Simulation summary

1. COOH adsorbed on Rh(211) already carrying 2.8 CH2CHCH2 adsorbates per square nanometre, simulation cell of 1.07 nm² in the surface plane: rev-vdW-DF2 (remark: this method missed its lab check on clean surfaces) formation energy relative to H2O(g), CH4(g) and H2(g) 1.17 eV, shift in adsorption energy vs. the clean surface (positive if weaker) 0.20 eV